Calculated properties

| Formula | Space group | Method | Remark | Result |
|---|---|---|---|---|
| MgTi4Pd4Al | P4/mmm | r²SCAN | - | shear modulus 39.6 GPa; Young's modulus 108 GPa |
| InAlCl4 (indium aluminum chloride) | P21/c | r2SCAN+rVV10 | - | energy of formation -1.6 eV per atom |
| K4AlCr2F12 (potassium aluminum chromium fluoride) | P42/mmc | r2SCAN+U | - | volume 14 Å³ per atom |
| intermetallic Pd2CuCd | Fm-3m | r²SCAN | - | bulk modulus 147 GPa |
| intermetallic Ti5Al11 | I-4m2 | r²SCAN | - | calculated band gap 0.0 eV |
| Ca2Rh3O7 | C2/m | r²SCAN | the magnetic order is undecided | net moment 0.1 μB per atom |
| intermetallic NbCo2Be | Fm-3m | r²SCAN | - | volume 12 Å³ per atom |
| copper(II) iodide | C2/m | HSE | - | calculated least direct gap 0.40 eV |